Computed values

YCuS2 (P212121) by HSE06 -> computed direct band gap 2.10 eV, computed electronic band gap E_g with SOC included 2.09 eV
CaF6LiRu (P-31c) by HSE06 -> computed direct band gap 2.81 eV
manganese(II) hydrogen sulfate (P21/c) by HSE06 -> computed direct band gap 6.51 eV
AgCu2F8La (I-4) by HSE06 -> computed direct band gap 3.88 eV